First-principles data

When Pt6Cu2Zn in Fmmm is calculated with PET-OMat-S (machine-learned potential), the lowest zone-center optical phonon frequency (negative if imaginary) is 87.55 cm^-1.
We ran PET-OMat-S (machine-learned potential) on Al$_3$CuPtRh in Pmm2 and found that its lowest zone-center optical phonon frequency (negative if imaginary) is -143.7 cm^-1.
We ran rVV10 on C$_{12}$H$_{12}$N$_2$Te$_2$ in P$\bar{1}$ and found that its lowest zone-center optical phonon frequency (negative if imaginary) is 46.47 cm^-1.
We ran PET-OMat-S (machine-learned potential) on Hg2GeSiAs4 in Fmm2 and found that its lowest zone-center optical phonon frequency (negative if imaginary) is 22.71 cm^-1.
We ran SevenNet-l3i5 (machine-learned potential) on N$_4$VW$_3$ in Fmm2 and found that its lowest zone-center optical phonon frequency (negative if imaginary) is 31.30 cm^-1.
When CdPbTe$_2$ in R3m is calculated with PET-OMat-S (machine-learned potential), the lowest zone-center optical phonon frequency (negative if imaginary) is 16.90 cm^-1.
We ran PET-OMAD-S (machine-learned potential) on CaGeIn$_2$ in Fm$\bar{3}$m and found that its lowest zone-center optical phonon frequency (negative if imaginary) is 77.83 cm^-1.
We ran MACE-MPA-0 (machine-learned potential) on As$_2$NiSrTa in I$\bar{4}$m2 and found that its lowest zone-center optical phonon frequency (negative if imaginary) is 68.50 cm^-1.